Relaxed structures from a DFT study of these cases:
- an O vacancy with added F near the interface of amorphous HfO2 on amorphous Al2O3
- an O vacancy near the interface of amorphous HfO2 on amorphous Al2O3

They can include metastable forms and reference structures, such as a clean host or a free molecule. Learned potentials proposed many of the starting structures, and made any amorphous part.

A periodic cell (Al52FHf40O157, charge +1), relaxed in r2SCAN:
250
Lattice="11 0 0 0 11 0 0 0 23.3476" pbc="T T T"
Al 7.765 5.745 -0.001
Al 3.287 7.157 0.038
O 0.74 4.512 0.164
Hf 0.033 6.545 0.246
Hf 1.158 9.484 0.348
Hf 4.68 2.286 0.435
O 2.392 0.155 0.541
O 9.652 3.093 0.527
O 3.731 5.45 0.544
O 7.102 7.266 0.639
Hf 8.15 1.851 0.812
Hf 4.492 9.988 0.99
Hf 8.06 8.95 1.093
O 1.701 7.583 1.219
O 10.041 8.226 1.154
O 4.396 7.816 1.347
O 8.562 10.982 1.466
O 7.466 4.981 1.601
O 0.953 1.936 1.66
Hf 5.344 5.807 1.835
O 6.291 9.81 1.811
O 5.042 3.748 1.936
O 4.387 1.127 2.004
O 10.188 5.654 2.038
Hf 0.053 3.758 2.156
O 0.863 9.833 2.369
O 7.026 1.771 2.592
Hf 2.286 0.689 2.725
O 3.418 9.912 2.682
O 1.63 4.387 3.054
Hf 2.886 7.974 3.094
Hf 10.665 8.256 3.144
O 8.438 9.029 3.17
Hf 8.425 5.26 3.348
O 3.911 6.27 3.355
Hf 7.322 10.897 3.357
O 9.507 3.476 3.547
O 6.577 6.457 3.494
Hf 5.223 2.607 3.633
O 1.179 7.105 3.799
O 3.385 1.822 4.078
O 9.424 6.953 4.196
O 7.009 3.948 4.312
O 8.923 0.544 4.439
O 1.148 0.873 4.376
O 4.446 4.22 4.558
Hf 2.54 5.152 4.615
Hf 7.482 7.939 4.718
O 6.352 9.718 4.734
Hf 8.331 2.48 5.019
O 3.198 8.421 4.994
O 10.764 9.114 4.98
O 6.396 1.495 5.058
Hf 10.686 0.089 5.442
Hf 5.737 5.55 5.47
O 1.769 3.544 5.598
O 7.779 5.957 5.636
O 5.743 7.522 5.825
Hf 2.515 1.613 5.984
Hf 4.619 9.237 6.029
O 4.036 0.165 6.055
Hf 10.655 7.208 6.119
O 10.197 2.037 6.202
O 10.144 5.136 6.193
O 1.425 6.072 6.213
O 8.543 8.512 6.275
O 3.84 5.601 6.584
O 4.193 2.666 6.67
O 1.337 0.059 6.771
O 8.121 3.277 6.828
Hf 5.567 1.161 7.103
Hf 0.681 4.179 7.182
O 7.682 0.834 7.342
O 9.856 10.59 7.347
Hf 8.414 5.174 7.401
O 0.961 8.233 7.403
O 6.287 5.154 7.492
Hf 7.917 9.841 7.548
O 5.902 10.059 7.613
Hf 2.647 6.941 7.817
O 1.665 2.453 7.898
O 9.656 6.905 7.911
O 3.755 8.662 7.866
Hf 4.587 4.125 8.038
Hf 9.292 1.834 8.061
Hf 0.626 10.02 8.328
O 5.984 2.609 8.457
O 10.03 3.853 8.531
O 1.577 5.33 8.624
O 4.126 0.783 8.779
O 4.23 5.941 9.189
O 10.676 0.819 9.363
O 8.388 9.278 9.368
O 8.025 5.737 9.516
Hf 4.359 9.852 9.513
O 3.803 3.205 9.579
O 2.08 10.499 9.649
Hf 2.361 1.785 9.709
O 8.26 2.39 9.785
Hf 9.513 7.505 9.836
O 2.16 7.469 9.925
O 5.903 8.318 10.037
O 10.976 8.833 9.96
Hf 6.012 6.28 10.058
O 5.953 0.009 10.38
Hf 5.444 2.108 10.368
Hf 9.12 3.976 10.464
O 1.566 3.645 10.577
Hf 1.707 5.655 10.64
O 5.92 4.179 10.652
O 10.589 5.974 10.885
Hf 7.239 9.655 11.078
Hf 10.299 0.658 11.327
O 3.746 1.505 11.305
Hf 1.691 9.031 11.338
O 3.629 9.354 11.288
O 8.414 7.84 11.481
O 1.286 1.328 11.618
O 10.237 2.739 11.627
O 8.302 0.336 11.746
Al 0.932 3.113 12.112
F 3.211 5.724 12.126
O 6.305 6.253 12.057
O 8.271 4.412 12.194
O 0.021 10.016 12.231
Al 6.499 4.363 12.3
O 6.341 2.401 12.546
O 1.248 7.261 12.576
Al 2.788 1.175 12.744
Al 10.721 6.231 12.723
O 0.663 4.739 12.935
Al 7.498 7.277 12.963
O 6.884 9.073 12.986
Al 8.179 1.425 13.233
O 2.133 10.486 13.322
O 2.172 2.832 13.404
O 9.956 0.881 13.572
O 9.137 6.334 13.568
O 4.279 0.656 13.669
Al 2.824 6.613 13.662
Al 5.613 1.682 14.042
O 3.528 8.209 14.014
Al 0.384 10.7 13.953
O 6.634 4.564 14.059
Al 8.422 4.592 14.083
O 8.707 2.84 14.231
O 7.014 0.579 14.337
Al 3.63 10.04 14.281
O 4.389 5.873 14.452
Al 6.842 9.814 14.596
Al 1.535 4.062 14.653
O 6.787 7.266 14.728
Al 10.254 2.14 14.943
O 0.843 1.181 15.039
O 1.937 5.835 15.028
Al 4.942 7.567 14.994
Al 5.352 4.622 15.214
O 10.78 9.649 15.23
O 10.837 3.867 15.299
O 5.221 9.506 15.25
O 5.186 2.794 15.406
O 8.182 9.246 15.604
O 8.464 5.208 15.842
O 3.124 10.833 15.808
Al 8.187 7.378 15.912
O 2.409 3.22 15.998
Al 2.232 1.358 16.075
O 9.958 7.122 16.228
O 9.564 1.226 16.283
Al 9.297 10.427 16.389
Al 10.254 5.224 16.456
Al 0.049 8.481 16.53
O 4.306 7.34 16.644
Al 2.295 6.281 16.793
O 5.846 4.927 16.918
O 1.628 7.944 17.148
Al 4.33 10.333 17.058
Al 5.502 2.381 17.174
Al 7.628 4.683 17.347
O 0.744 5.532 17.343
O 5.356 0.706 17.442
O 7.238 2.873 17.352
O 7.342 7.199 17.488
Al 8.488 1.668 17.576
O 8.007 10.988 17.636
O 10.339 9.717 17.654
O 2.54 1.573 17.774
Al 2.557 3.413 17.789
Al 5.589 7.618 17.81
O 3.205 5.195 17.889
O 9.622 4.404 17.964
O 5.485 9.327 18.031
O 2.933 10.093 18.227
O 4.419 3.181 18.427
Al 4.906 4.989 18.488
Al 2.104 8.669 18.702
Al 6.805 10.301 18.69
O 1.184 3.559 18.946
Al 0.173 5.052 19.025
O 9.118 2.078 19.139
O 7.622 5.151 19.077
O 5.31 6.6 19.19
Al 2.674 0.528 19.282
Al 7.986 7.016 19.281
Al 10.684 10.399 19.256
O 0.842 0.667 19.544
O 9.703 6.937 19.521
O 7.601 8.9 19.506
Al 8.826 3.87 19.603
O 0.675 9.012 19.695
O 1.105 6.277 19.963
O 3.053 7.93 19.955
O 6.688 0.455 20.113
Al 0.985 2.334 20.208
O 2.736 2.009 20.32
O 5.348 4.457 20.293
Al 3.968 3.224 20.41
O 9.439 10.804 20.404
Al 8.254 1.302 20.541
Al 10.991 7.579 20.469
O 10.285 4.242 20.555
O 3.764 10.659 20.562
Al 2.675 6.325 20.794
O 7.843 3.077 20.881
Al 5.712 6.118 21.007
O 7.252 7.007 21.014
O 2.969 4.548 21.131
Al 7.231 8.75 21.218
Al 3.962 8.901 21.164
Al 5.273 0.322 21.273
O 5.063 2.259 21.435
O 5.642 9.389 21.565
Al 6.38 3.513 21.66
O 4.304 6.979 21.738
O 0.456 2.418 21.917
O 0.069 8.101 22.184
Al 9.523 10.649 22.15
O 8.461 1.033 22.316
Al 10.36 3.874 22.363
O 6.372 5.123 22.437
O 1.919 6.356 22.442
O 8.379 9.321 22.443
O 9.427 5.545 22.731
O 3.084 8.961 22.803
Al 2.49 4.563 22.909
O 0.064 10.96 22.901
O 5.158 0.396 23.05
O 2.81 2.798 23.232
Al 1.327 1.548 23.275
O 6.609 2.744 23.305

A periodic cell (Al52FHf40O157, charge +1), relaxed in HSE06:
250
Lattice="11 0 0 0 11 0 0 0 23.3476" pbc="T T T"
Al 3.296 7.161 0.03
O 0.747 4.518 0.158
Hf 0.047 6.549 0.242
Hf 1.17 9.491 0.328
Hf 4.682 2.3 0.427
O 2.398 0.165 0.52
O 9.659 3.101 0.524
O 3.741 5.456 0.54
O 7.116 7.278 0.612
Hf 8.152 1.863 0.806
Hf 4.501 9.997 0.959
Hf 8.076 8.951 1.084
O 1.719 7.606 1.21
O 10.05 8.217 1.158
O 4.412 7.801 1.341
O 8.549 10.991 1.454
O 0.958 1.936 1.647
O 7.48 5.003 1.569
Hf 5.391 5.803 1.78
O 6.292 9.803 1.796
O 5.052 3.752 1.933
O 4.381 1.135 1.989
O 10.211 5.661 2.033
Hf 0.064 3.759 2.139
O 0.862 9.858 2.344
O 7.028 1.77 2.6
O 3.42 9.902 2.639
Hf 2.269 0.666 2.703
O 1.649 4.386 3.026
Hf 2.968 7.955 3.075
Hf 10.741 8.245 3.124
O 8.441 9.048 3.153
Hf 8.441 5.282 3.323
Hf 7.325 10.89 3.325
O 4.017 6.261 3.408
O 6.621 6.513 3.429
O 9.506 3.492 3.518
Hf 5.201 2.586 3.624
O 1.267 7.093 3.737
O 3.386 1.742 4.081
O 9.462 6.971 4.174
O 1.111 0.878 4.346
O 7.003 3.98 4.255
O 8.891 0.572 4.429
O 4.403 4.162 4.57
Hf 2.52 5.159 4.598
Hf 7.506 7.97 4.704
O 6.387 9.761 4.761
O 10.758 9.105 4.942
Hf 8.318 2.501 4.983
O 3.224 8.452 4.973
O 6.37 1.553 5.093
Hf 5.702 5.602 5.295
Hf 10.65 0.082 5.416
O 1.757 3.523 5.568
O 7.782 5.987 5.561
O 5.786 7.565 5.795
Hf 2.473 1.558 5.955
Hf 4.634 9.232 6.047
O 4.019 0.156 6.122
Hf 10.511 7.192 6.114
O 10.178 2.045 6.196
O 10.073 5.095 6.174
O 1.302 6.077 6.154
O 8.563 8.501 6.29
O 3.818 5.743 6.447
O 1.286 -0.001 6.712
O 4.11 2.635 6.662
O 8.093 3.231 6.815
Hf 5.54 1.195 7.119
Hf 0.641 4.1 7.114
O 6.214 5.057 7.223
Hf 8.327 5.129 7.343
O 9.801 10.617 7.307
O 7.617 0.828 7.447
O 0.856 8.242 7.382
Hf 7.89 9.838 7.564
Hf 2.489 7.018 7.676
O 5.863 10.064 7.652
O 1.592 2.353 7.886
Hf 4.507 4.19 7.853
O 9.599 6.829 7.917
O 3.715 8.639 7.859
Hf 9.243 1.852 8.086
O 2.048 5.046 8.298
Hf 0.56 10.074 8.328
O 5.891 2.71 8.443
O 10.035 3.846 8.519
O 4.163 0.877 8.865
O 4.415 5.893 9.262
O 10.585 0.754 9.385
O 7.921 5.687 9.442
O 8.381 9.28 9.368
Hf 4.326 9.859 9.506
O 2.077 10.58 9.517
O 3.71 3.403 9.556
Hf 2.344 1.771 9.704
O 8.21 2.478 9.76
O 2.075 7.116 9.826
Hf 9.493 7.405 9.837
O 10.985 8.752 9.926
O 5.837 8.357 10.075
Hf 2.688 5.201 10.227
Hf 6.137 6.336 10.242
Hf 5.452 2.15 10.35
O 5.892 0.007 10.459
Hf 9.196 4.003 10.502
O 1.479 3.668 10.576
O 5.813 4.177 10.806
O 10.329 5.937 10.946
Hf 7.231 9.661 11.079
O 3.448 9.208 11.16
O 3.742 1.667 11.311
O 8.197 7.726 11.347
Hf 1.569 8.725 11.301
Hf 10.347 0.604 11.377
O 1.311 1.336 11.59
O 10.23 2.69 11.618
O 8.335 0.321 11.742
Al 0.905 3.14 12.138
O 8.261 4.393 12.203
F 3.203 5.718 12.196
O 6.28 6.219 12.203
O 0.101 9.95 12.236
Al 6.514 4.291 12.389
O 6.428 2.355 12.598
Al 10.743 6.144 12.683
O 1.204 7.259 12.725
Al 2.805 1.198 12.752
Al 7.526 7.255 13.007
O 6.999 9.064 13.007
O 0.537 4.637 13.098
Al 8.195 1.432 13.224
O 2.156 2.822 13.419
O 2.162 10.582 13.421
O 4.341 0.639 13.609
O 10.01 0.86 13.569
O 9.129 6.343 13.566
Al 2.782 6.627 13.72
O 3.531 8.218 14.034
Al 0.433 10.693 13.994
Al 5.659 1.645 14.075
O 6.657 4.514 14.131
Al 8.452 4.592 14.102
O 8.767 2.838 14.218
Al 3.656 10.069 14.307
O 7.066 0.556 14.364
O 4.388 5.866 14.49
Al 6.881 9.789 14.616
Al 1.49 4.051 14.689
O 6.796 7.272 14.761
Al 10.27 2.127 14.977
Al 4.946 7.563 15.008
O 0.838 1.177 15.117
O 1.935 5.816 15.076
Al 5.343 4.605 15.245
O 5.247 9.502 15.236
O 10.789 9.646 15.252
O 5.199 2.756 15.44
O 10.842 3.82 15.435
O 8.199 9.229 15.65
O 3.218 10.911 15.83
O 8.482 5.207 15.868
Al 8.202 7.365 15.935
O 2.433 3.231 16.015
Al 2.254 1.386 16.095
O 9.538 1.211 16.286
O 9.967 7.115 16.258
Al 9.306 10.42 16.411
Al 10.264 5.22 16.499
Al 0.053 8.474 16.543
O 4.317 7.337 16.661
Al 2.295 6.277 16.82
O 5.844 4.911 16.943
Al 4.347 10.365 17.103
Al 5.519 2.382 17.212
O 1.636 7.947 17.161
O 7.251 2.882 17.38
Al 7.627 4.701 17.368
O 0.75 5.545 17.388
O 5.403 0.706 17.544
O 7.348 7.177 17.506
Al 8.491 1.666 17.591
O 10.357 9.717 17.668
O 8.025 10.985 17.671
O 2.56 1.588 17.796
Al 2.564 3.425 17.805
Al 5.601 7.618 17.816
O 3.209 5.2 17.92
O 9.631 4.431 18.011
O 5.485 9.325 18.03
O 2.931 10.106 18.232
O 4.424 3.188 18.453
Al 4.91 4.996 18.506
Al 2.107 8.68 18.707
Al 6.785 10.328 18.691
O 1.197 3.561 18.968
O 9.125 2.086 19.149
Al 0.182 5.046 19.052
O 7.62 5.157 19.101
O 5.318 6.606 19.202
Al 2.678 0.537 19.292
Al 7.979 7.025 19.299
Al 10.692 10.405 19.263
O 7.562 8.904 19.51
O 0.85 0.672 19.553
Al 8.829 3.876 19.613
O 9.687 6.977 19.564
O 0.686 9.024 19.709
O 1.095 6.285 19.989
O 3.053 7.936 19.96
O 6.697 0.455 20.141
Al 0.995 2.333 20.215
O 2.742 2.007 20.342
O 5.348 4.466 20.306
Al 3.967 3.232 20.414
O 9.446 10.811 20.407
Al 8.261 1.308 20.544
Al 10.995 7.596 20.48
O 10.288 4.241 20.569
O 3.779 10.659 20.559
Al 2.675 6.333 20.795
O 7.843 3.08 20.885
Al 5.714 6.126 21.008
O 7.251 7.018 21.038
O 2.972 4.559 21.132
Al 7.226 8.764 21.221
Al 3.971 8.904 21.16
Al 5.278 0.331 21.276
O 5.062 2.274 21.443
O 5.64 9.395 21.596
Al 6.382 3.522 21.657
O 4.305 6.986 21.736
O 0.464 2.423 21.919
Al 9.53 10.661 22.148
O 0.092 8.114 22.195
O 8.479 1.049 22.318
Al 10.37 3.876 22.363
O 6.369 5.131 22.445
O 1.928 6.36 22.448
O 8.387 9.335 22.438
O 9.445 5.556 22.726
O 3.103 8.968 22.802
Al 2.497 4.572 22.905
O 0.069 10.964 22.895
O 5.168 0.416 23.046
O 2.813 2.812 23.23
Al 1.336 1.559 23.267
O 6.613 2.75 23.302
Al 7.782 5.767 23.312

A periodic cell (Al52FHf40O157, charge +1), relaxed in HSE06:
250
Lattice="11 0 0 0 11 0 0 0 23.3476" pbc="T T T"
Al 3.326 7.166 0.022
O 0.757 4.507 0.142
Hf 0.055 6.541 0.266
Hf 1.213 9.492 0.298
Hf 4.695 2.248 0.417
O 9.673 3.068 0.495
O 3.775 5.452 0.528
O 2.442 0.152 0.552
O 7.115 7.254 0.603
Hf 8.173 1.828 0.777
Hf 4.495 9.994 1.026
O 10.026 8.201 1.146
Hf 8.046 8.938 1.056
O 1.79 7.629 1.157
O 4.413 7.833 1.356
O 8.602 10.978 1.472
O 7.462 4.972 1.556
O 0.979 1.906 1.671
Hf 5.355 5.776 1.833
O 6.317 9.834 1.785
O 5.06 3.712 1.936
O 4.404 1.097 2.009
O 10.17 5.585 1.992
Hf 0.058 3.732 2.12
O 0.854 9.917 2.291
O 7.056 1.753 2.585
Hf 2.33 0.703 2.762
O 3.432 9.893 2.781
O 1.669 4.375 2.951
Hf 2.859 7.952 3.073
Hf 10.605 8.48 3.126
O 8.415 9.041 3.145
Hf 8.453 5.256 3.273
O 3.879 6.25 3.302
Hf 7.413 10.903 3.348
O 9.553 3.474 3.53
O 6.596 6.422 3.49
Hf 5.295 2.564 3.629
O 1.091 7.306 3.58
O 3.459 1.841 4.121
O 9.383 6.98 4.132
O 7.129 3.986 4.357
O 8.971 0.58 4.483
O 1.273 0.824 4.467
Hf 2.656 4.988 4.517
O 4.569 4.173 4.554
Hf 7.428 7.922 4.696
O 6.318 9.739 4.655
O 10.712 9.21 4.974
O 6.473 1.557 5.144
Hf 8.402 2.526 5.07
O 3.119 8.295 5.189
Hf 10.761 0.135 5.518
O 1.848 3.463 5.553
Hf 5.758 5.511 5.594
O 1.264 6.046 5.762
O 7.761 6.103 5.796
O 5.714 7.564 5.797
O 4.183 0.266 6.032
Hf 4.693 9.323 5.973
Hf 2.63 1.626 6.121
Hf 10.369 7.209 6.055
O 10.269 2.097 6.194
O 10.036 5.115 6.178
O 8.541 8.639 6.183
O 3.812 5.762 6.33
O 1.413 0.037 6.87
O 8.108 3.183 6.942
O 4.368 2.816 6.998
Hf 0.648 4.188 6.996
Hf 2.554 7.179 6.963
Hf 5.653 1.257 7.18
O 0.79 8.238 7.222
O 9.896 10.636 7.425
O 7.726 0.82 7.549
O 6.265 5.018 7.506
Hf 8.405 5.128 7.524
Hf 7.943 9.839 7.602
O 5.885 10.077 7.595
O 1.584 2.475 7.833
O 3.67 8.707 7.794
O 9.512 6.976 7.876
Hf 9.43 1.829 8.105
O 1.6 5.587 8.202
O 10.109 3.844 8.433
Hf 0.625 9.932 8.395
O 3.862 0.776 8.597
Hf 4.941 4.042 8.689
O 6.011 2.342 8.938
O 10.995 0.808 9.381
O 8.418 9.268 9.402
Hf 4.273 9.938 9.387
O 4.227 5.861 9.52
Hf 2.238 1.656 9.58
O 3.189 3.519 9.595
O 8.384 5.494 9.563
O 2.136 10.339 9.737
Hf 9.439 7.359 9.894
O 0.083 8.63 9.94
O 8.9 2.219 10.02
Hf 2.218 5.313 10.022
O 5.771 8.434 9.993
O 5.886 10.932 10.334
O 2.362 7.271 10.463
O 0.836 3.934 10.553
Hf 9.608 4.107 10.552
O 5.651 3.936 10.811
Hf 5.661 1.862 10.897
Hf 4.54 7.247 10.945
O 10.481 6.089 11.072
Hf 7.258 9.627 11.084
O 3.757 1.508 11.209
Hf 10.204 0.907 11.32
O 3.713 9.133 11.265
Hf 1.588 8.959 11.447
O 1.325 1.512 11.538
O 8.338 7.875 11.495
O 8.232 0.306 11.765
O 10.238 2.771 12.109
O 8.242 4.444 12.065
Al 6.513 4.75 12.072
O 6.105 6.493 12.066
O 10.98 10.157 12.11
Al 0.941 3.265 12.199
F 3.236 5.793 12.251
Al 2.764 1.245 12.702
O 6.468 2.074 12.736
Al 10.762 6.294 12.819
Al 7.478 7.327 12.99
O 1.138 7.464 12.953
O 6.826 9.1 13.001
O 0.683 4.811 13.15
O 2.129 10.471 13.199
Al 8.104 1.333 13.354
O 2.262 2.922 13.364
O 4.245 0.66 13.642
O 9.06 6.35 13.582
O 9.826 0.77 13.653
Al 2.668 6.641 13.77
O 6.561 4.604 13.864
Al 0.326 10.693 13.883
Al 8.354 4.551 13.983
O 3.556 8.197 13.962
Al 5.62 1.545 14.228
O 8.627 2.818 14.29
Al 3.585 10.038 14.254
O 7.017 0.464 14.544
O 4.339 5.884 14.53
Al 1.51 4.071 14.706
O 6.744 7.315 14.746
Al 6.828 9.697 14.678
O 0.857 1.206 14.89
Al 10.213 2.127 14.911
Al 4.896 7.544 15.039
Al 5.368 4.623 15.144
O 1.917 5.82 15.16
O 10.81 9.642 15.208
O 5.162 9.505 15.281
O 5.21 2.819 15.393
O 10.821 3.807 15.363
O 8.222 9.165 15.623
O 8.406 5.202 15.8
O 3.052 10.797 15.771
Al 8.209 7.282 15.887
Al 2.183 1.335 16.046
O 2.392 3.186 16.008
O 9.981 7.068 16.204
O 9.621 1.204 16.302
Al 9.313 10.407 16.354
Al 10.224 5.171 16.453
Al 0.046 8.451 16.498
O 4.33 7.378 16.701
O 5.835 4.886 16.891
Al 2.213 6.232 16.882
Al 4.343 10.299 16.995
Al 5.492 2.411 17.159
O 1.609 7.913 17.164
O 5.275 0.74 17.277
Al 7.623 4.66 17.342
O 7.234 2.848 17.369
O 0.677 5.497 17.406
O 7.371 7.146 17.49
Al 8.5 1.651 17.555
O 10.349 9.693 17.627
O 8.014 10.97 17.609
O 2.465 1.536 17.755
Al 2.523 3.371 17.803
Al 5.636 7.63 17.826
O 9.545 4.358 17.933
O 3.172 5.174 17.931
O 5.546 9.352 18.023
O 2.966 10.061 18.201
O 4.391 3.165 18.416
Al 4.89 4.985 18.459
Al 2.118 8.655 18.692
Al 6.898 10.232 18.708
O 1.15 3.536 18.966
O 9.128 2.036 19.127
Al 0.129 5.042 19.073
O 7.604 5.117 19.087
O 5.326 6.584 19.182
Al 10.697 10.367 19.229
Al 2.688 0.497 19.25
Al 8.023 6.947 19.276
O 9.744 6.84 19.526
O 7.676 8.836 19.498
O 0.862 0.614 19.566
Al 8.799 3.817 19.579
O 0.671 8.973 19.673
O 1.12 6.236 19.997
O 3.053 7.912 19.955
O 6.709 0.415 20.089
Al 1.004 2.288 20.201
O 2.755 1.985 20.282
O 5.346 4.431 20.269
Al 3.973 3.209 20.391
O 9.45 10.769 20.379
Al 8.266 1.266 20.52
O 10.239 4.213 20.55
Al 0.015 7.545 20.47
O 3.78 10.637 20.537
Al 2.696 6.304 20.797
O 7.822 3.018 20.85
Al 5.731 6.088 20.976
O 7.279 6.974 21.012
O 2.99 4.528 21.139
Al 3.993 8.883 21.136
Al 5.287 0.285 21.249
Al 7.263 8.712 21.2
O 5.059 2.234 21.428
O 5.679 9.368 21.499
Al 6.378 3.482 21.633
O 4.333 6.966 21.72
O 0.494 2.416 21.911
Al 9.564 10.626 22.12
O 0.094 8.089 22.182
O 8.495 1.004 22.297
Al 10.387 3.871 22.343
O 6.399 5.089 22.398
O 1.952 6.346 22.449
O 8.4 9.313 22.424
O 9.458 5.551 22.722
O 3.147 8.976 22.78
Al 2.515 4.562 22.907
O 0.107 10.958 22.858
O 5.161 0.355 23.032
O 2.832 2.795 23.244
Al 1.356 1.545 23.28
O 6.617 2.707 23.286
Al 7.779 5.739 23.298
